Computed values

Formula & Symmetry & System & Functional & Remark & Top optical phonon [cm-1] \\
\hline
BaCu4As2 & Cmmm & +1.2% biaxial strain in the (100) plane & DFT (r2SCAN) & without LO-TO splitting & 254 \\
CaAgMgSi₂ & No. 119 & using the CaAgZnSi₂ cell parameters & HISS & without LO-TO splitting & 536 \\
CaPtAl₃ & No. 107 & - & PET-OMAD-S (machine-learned potential) & without LO-TO splitting & 343 \\
W2Ru5Cu & Amm2 & - & PET-OMAD-S (machine-learned potential) & without LO-TO splitting & 271 \\
Au2CuSn & R3m & -1% biaxial strain in the (10-10) plane & DFT-PBEsol & without LO-TO splitting & 192 \\
Mg₆ZnO₇ & No. 139 & - & DFT-PBEsol & without LO-TO splitting & 661 \\
In₆PAs₃Sb₂ & No. 115 & - & DFT (r2SCAN) & without LO-TO splitting & 290 \\
Na₂HgSiS₃Te & No. 8 & using the Ag₂HgSiS₃Te cell parameters & MACE-MPA-0 (machine-learned potential) & without LO-TO splitting & 516 \\